DFT results

[r²SCAN] NiTmGe3 (space group Cmmm): unscreened free-carrier plasma energy ħω_p = 4.28 eV, lowest principal unscreened plasma frequency = 2.56 eV, ħω of the lowest plasmon = 16.79 eV, absorptance averaged over the solar spectrum in the opaque limit = 44 %, daylight transmittance of a 10 nm film = 21 %, hyperbolic spectral bandwidth Δ(ħω) = 0.00 eV
[r²SCAN] BiRu2Y5 (space group I4/mcm): unscreened free-carrier plasma energy ħω_p = 2.43 eV, lowest principal unscreened plasma frequency = 2.32 eV, ħω of the lowest plasmon = 12.17 eV, absorptance averaged over the solar spectrum in the opaque limit = 45 %, daylight transmittance of a 10 nm film = 25 %, hyperbolic spectral bandwidth Δ(ħω) = 0.00 eV